DFT results

gallium arsenide (F-43m), stretched along [210], otherwise unconstrained by r2SCAN -> length of the most stretched Ga–As bond at 12.5% tensile strain 2.572 angstrom, length of the most stretched Ga–As bond at 15% tensile strain 2.603 angstrom, length of the most stretched Ga–As bond at 17.5% tensile strain 2.634 angstrom, length of the most stretched Ga–As bond at 20% tensile strain 2.666 angstrom, length of the most stretched Ga–As bond at 22.5% tensile strain 2.698 angstrom, length of the most stretched Ga–As bond at 25% tensile strain 2.726 angstrom